Q: What does r²SCAN + spin-orbit coupling give for electrons in ZrCoBi in F-43m (remark: The undoped crystal's own electrons and holes change the coefficient by 10 μV/K or more up to 10¹⁹ per cm³ at 900 K, and the second set's often at heavier doping and lower temperature too. Those values hang on the gap, and on giving electrons and holes the same relaxation time. HSE06 gives these bands a gap of 1.24 eV)?
A: The S (600 K, doping 1e+18 cm⁻³) is -756 μV K⁻¹, the S (600 K, doping 1e+19 cm⁻³) is -558 μV K⁻¹, the S (600 K, doping 1e+20 cm⁻³) is -360 μV K⁻¹ and the S (600 K, doping 1e+21 cm⁻³) is -168 μV K⁻¹.

Task: estimate the r²SCAN + spin-orbit coupling result for holes in PbMgLi2 in Fm-3m, no. 225 (remark: The undoped crystal's own electrons and holes change the coefficient by 10 μV/K or more up to 10²¹ per cm³ at 300 K, up to 10²¹ at 600 K and up to 10²¹ at 900 K, and the second set's often at heavier doping and lower temperature too. Those values hang on the overlap, and on giving electrons and holes the same relaxation time. r2SCAN can close a real gap. HSE06 gives these bands no gap).
Answer: S (600 K, doping 1e+18 cm⁻³) 3 μV K⁻¹, S (600 K, doping 1e+19 cm⁻³) 3 μV K⁻¹, S (600 K, doping 1e+20 cm⁻³) 3 μV K⁻¹ and S (600 K, doping 1e+21 cm⁻³) 3 μV K⁻¹

Task: estimate the r²SCAN + spin-orbit coupling result for electrons in CdZnTeSe in R3m.
Answer: S (600 K, doping 1e+18 cm⁻³) -308 μV K⁻¹, S (600 K, doping 1e+19 cm⁻³) -136 μV K⁻¹ and S (600 K, doping 1e+20 cm⁻³) -44 μV K⁻¹

Q: What does r²SCAN + spin-orbit coupling give for holes in 4H-SnS2?
A: The S (600 K, doping 1e+18 cm⁻³) is 787 μV K⁻¹, the S (600 K, doping 1e+19 cm⁻³) is 588 μV K⁻¹, the S (600 K, doping 1e+20 cm⁻³) is 391 μV K⁻¹ and the S (600 K, doping 1e+21 cm⁻³) is 202 μV K⁻¹.